DFT results

Mg-Zr-Pd-Pt compound Mg4Zr4Pd3Pt5 (#8)
functional: SevenNet-l3i5 (machine-learned potential)
Hill shear modulus: 26.42 GPa
aggregate Young's modulus Y (VRH): 74.09 GPa
max. Γ phonon freq. (computed cell): 305.5 cm⁻¹
alloy formation enthalpy from the P63/mmc parent compounds MgZrPd2 and MgZrPt2: -18.17 meV per atom
Poisson's ratio (Voigt–Reuss–Hill average): 0.402
v_L (polycrystal): 4.032 km s⁻¹

La6CSb2 (#225)
functional: MACE-MPA-0 (machine-learned potential)
Hill shear modulus: 14.31 GPa
aggregate Young's modulus Y (VRH): 38.53 GPa
elastic modulus C11: 50.99 GPa
elastic modulus C12: 37.08 GPa
elastic modulus C44: 23.11 GPa
Poisson's ratio (Voigt–Reuss–Hill average): 0.346

Co-Pd-Ni compound Co2PdNi4 (#160)
functional: SevenNet-l3i5 (machine-learned potential)
Hill shear modulus: 87.75 GPa
aggregate Young's modulus Y (VRH): 235.3 GPa
elastic modulus C11: 397.9 GPa
elastic modulus C12: 201.2 GPa
elastic modulus C13: 144.4 GPa
elastic modulus C33: 444.3 GPa

ordered Ta0.25Nb0.75Ni3 (#71)
functional: MACE-MPA-0 (machine-learned potential)
Hill shear modulus: 103.6 GPa
aggregate Young's modulus Y (VRH): 269.5 GPa
max. Γ phonon freq. (computed cell): 245.2 cm⁻¹
alloy formation enthalpy from the I4/mmm parent compounds TaNi3 and NbNi3: -2.880 meV per atom
Poisson's ratio (Voigt–Reuss–Hill average): 0.300
v_L (polycrystal): 6.137 km s⁻¹

scandium bismuth selenide Sc2BiSe (#166)
functional: PET-MAD-S 1.6 (machine-learned potential)
Hill shear modulus: 38.42 GPa
aggregate Young's modulus Y (VRH): 95.83 GPa
elastic modulus C11: 108.4 GPa
elastic modulus C12: 29.87 GPa
elastic modulus C13: 47.54 GPa
elastic modulus C33: 102.3 GPa

copper aluminum indium selenide Cu3AlIn2Se6 (#5)
functional: rVV10
Hill shear modulus: 14.20 GPa
aggregate Young's modulus Y (VRH): 36.83 GPa
max. Γ phonon freq. (computed cell): 337.8 cm⁻¹
alloy formation enthalpy from the P-4m2 parent compounds CuAlSe2 and CuInSe2: -8.348 meV per atom
Poisson's ratio (Voigt–Reuss–Hill average): 0.297

ordered TiSi1.25Ge0.75 (#8)
functional: DFT (PBEsol)
Hill shear modulus: 102.8 GPa
aggregate Young's modulus Y (VRH): 245.2 GPa
alloy formation enthalpy from the Cmcm parent compounds TiSi2 and TiGe2: 16.37 meV per atom
Poisson's ratio (Voigt–Reuss–Hill average): 0.193
v_L (polycrystal): 7.192 km s⁻¹
transverse elastic wave velocity in the polycrystal: 4.438 km s⁻¹

Mo-Pt-Ni compound Mo2Pt4Ni3 (#12)
functional: MACE-MPA-0 (machine-learned potential)
Hill shear modulus: 107.0 GPa
aggregate Young's modulus Y (VRH): 284.1 GPa
max. Γ phonon freq. (computed cell): 212.1 cm⁻¹
Poisson's ratio (Voigt–Reuss–Hill average): 0.327
v_L (polycrystal): 5.246 km s⁻¹
transverse elastic wave velocity in the polycrystal: 2.659 km s⁻¹

Ca6CuPd2Au3 (Cmmm)
functional: SevenNet-0 (machine-learned potential)
Hill shear modulus: 18.19 GPa
aggregate Young's modulus Y (VRH): 48.51 GPa
max. Γ phonon freq. (computed cell): 195.2 cm⁻¹
alloy formation enthalpy from the P4/mmm parent compounds Ca2PdAu and Ca2CuAu: -4.688 meV per atom
Poisson's ratio (Voigt–Reuss–Hill average): 0.334
v_L (polycrystal): 3.331 km s⁻¹

Ta-Mo compound TaMo2 (#123)
functional: SevenNet-0 (machine-learned potential)
Hill shear modulus: 30.02 GPa
aggregate Young's modulus Y (VRH): 86.25 GPa
elastic modulus C11: 285.5 GPa
elastic modulus C12: 206.2 GPa
elastic modulus C13: 195.1 GPa
elastic modulus C33: 274.1 GPa

scandium bismuth selenide ScBiSe (#129)
functional: PET-OMAD-S (machine-learned potential)
Hill shear modulus: 32.26 GPa
aggregate Young's modulus Y (VRH): 81.08 GPa
elastic modulus C11: 99.33 GPa
elastic modulus C12: 54.35 GPa
elastic modulus C13: 22.86 GPa
elastic modulus C33: 103.5 GPa

Cr12GaSn2 (I4/m)
functional: MACE-MPA-0 (machine-learned potential)
Hill shear modulus: 82.98 GPa
aggregate Young's modulus Y (VRH): 213.4 GPa
elastic modulus C11: 262.9 GPa
elastic modulus C12: 111.7 GPa
elastic modulus C13: 117.2 GPa
elastic modulus C33: 279.5 GPa

BaAlInPo4 (I222)
functional: PET-MAD-S 1.6 (machine-learned potential)
Hill shear modulus: 11.49 GPa
aggregate Young's modulus Y (VRH): 29.12 GPa
max. Γ phonon freq. (computed cell): 288.8 cm⁻¹
alloy formation enthalpy from the I422 parent compounds BaAl2Po4 and BaIn2Po4: 0.925 meV per atom
Poisson's ratio (Voigt–Reuss–Hill average): 0.267
v_L (polycrystal): 2.326 km s⁻¹

mercury lead telluride HgPbTe2 (#123)
functional: r2SCAN meta-GGA
Hill shear modulus: 15.75 GPa
aggregate Young's modulus Y (VRH): 42.11 GPa
alloy formation enthalpy from the Fm-3m parent compounds PbTe and HgTe: 49.30 meV per atom
Poisson's ratio (Voigt–Reuss–Hill average): 0.337
v_L (polycrystal): 2.718 km s⁻¹
transverse elastic wave velocity in the polycrystal: 1.349 km s⁻¹

Mg4Si3GeP2As6 (#1)
functional: PET-OMAD-S (machine-learned potential)
Hill shear modulus: 25.14 GPa
aggregate Young's modulus Y (VRH): 66.38 GPa
max. Γ phonon freq. (computed cell): 452.3 cm⁻¹
alloy formation enthalpy from the C2 parent compounds Mg2Si2PAs3 and Mg2Ge2PAs3: 0.547 meV per atom
Poisson's ratio (Voigt–Reuss–Hill average): 0.320
v_L (polycrystal): 5.240 km s⁻¹

zirconium tantalum carbide ZrTa5C6 (#65)
functional: PET-MAD-S 1.6 (machine-learned potential)
Hill shear modulus: 147.9 GPa
aggregate Young's modulus Y (VRH): 369.9 GPa
Poisson's ratio (Voigt–Reuss–Hill average): 0.251
v_L (polycrystal): 5.856 km s⁻¹
transverse elastic wave velocity in the polycrystal: 3.378 km s⁻¹
Debye temperature derived from elastic moduli: 496.1 K

strontium indium phosphide SrIn2P2 (#12)
functional: r2SCAN meta-GGA
Hill shear modulus: 37.31 GPa
aggregate Young's modulus Y (VRH): 91.83 GPa
Poisson's ratio (Voigt–Reuss–Hill average): 0.230
v_L (polycrystal): 4.731 km s⁻¹
transverse elastic wave velocity in the polycrystal: 2.800 km s⁻¹
Debye temperature derived from elastic moduli: 309.9 K

Sc2InS (R3m)
functional: MACE-MPA-0 (machine-learned potential)
Hill shear modulus: 37.18 GPa
aggregate Young's modulus Y (VRH): 94.09 GPa
elastic modulus C11: 108.1 GPa
elastic modulus C12: 44.91 GPa
elastic modulus C13: 43.85 GPa
elastic modulus C33: 120.0 GPa

V-Co-Ni compound V2CoNi5 (#139)
functional: SevenNet-l3i5 (machine-learned potential)
Hill shear modulus: 69.47 GPa
aggregate Young's modulus Y (VRH): 189.4 GPa
max. Γ phonon freq. (computed cell): 296.7 cm⁻¹
alloy formation enthalpy from the Pm-3m parent compounds VCo3 and VNi3: 7.467 meV per atom
Poisson's ratio (Voigt–Reuss–Hill average): 0.364
v_L (polycrystal): 6.202 km s⁻¹

Ga3AlP2NAs (#6)
functional: GFN1-xTB (tight binding)
Hill shear modulus: 36.38 GPa
aggregate Young's modulus Y (VRH): 93.06 GPa
Poisson's ratio (Voigt–Reuss–Hill average): 0.279
theoretical Vickers hardness (H_v, empirical model): 5.494 GPa
v_L (polycrystal): 5.429 km s⁻¹
transverse elastic wave velocity in the polycrystal: 3.006 km s⁻¹

chromium hafnium carbide Cr2Hf2C3 (#160)
functional: SevenNet-l3i5 (machine-learned potential)
remark: doubtful: it relaxed to a cell whose proportions differ from the given one's by over 8%
Hill shear modulus: 89.09 GPa
aggregate Young's modulus Y (VRH): 236.2 GPa
elastic modulus C11: 390.1 GPa
elastic modulus C12: 212.6 GPa
elastic modulus C13: 169.4 GPa
elastic modulus C33: 239.9 GPa

PbRuTeO6 (P312)
functional: MACE-MPA-0 (machine-learned potential)
Hill shear modulus: 36.55 GPa
aggregate Young's modulus Y (VRH): 94.93 GPa
elastic modulus C11: 161.4 GPa
elastic modulus C12: 77.90 GPa
elastic modulus C13: 44.52 GPa
elastic modulus C33: 92.56 GPa

Pd-Au-Sn compound PdAu2Sn2 (#15)
functional: PET-OMat-S (machine-learned potential)
Hill shear modulus: 17.13 GPa
aggregate Young's modulus Y (VRH): 48.34 GPa
Poisson's ratio (Voigt–Reuss–Hill average): 0.411
v_L (polycrystal): 3.082 km s⁻¹
transverse elastic wave velocity in the polycrystal: 1.198 km s⁻¹
Debye temperature derived from elastic moduli: 147.7 K

AuGaTe3 (P-1)
functional: DFT (PBEsol)
Hill shear modulus: 10.42 GPa
aggregate Young's modulus Y (VRH): 26.78 GPa
Poisson's ratio (Voigt–Reuss–Hill average): 0.286
v_L (polycrystal): 2.155 km s⁻¹
transverse elastic wave velocity in the polycrystal: 1.180 km s⁻¹
Debye temperature derived from elastic moduli: 127.7 K